First-principles data

1. La3Mg2Pt3In (Amm2): r2SCAN meta-GGA free-carrier plasma energy without interband screening 3.24 eV, smallest principal Drude plasma energy ħω_p 2.41 eV, lowest plasmon excitation energy 11.96 eV, −ε_1/ε_2 at 633 nm 0.25, opaque-surface solar absorptance α_sol 42 %, VLT (10 nm film) 31 %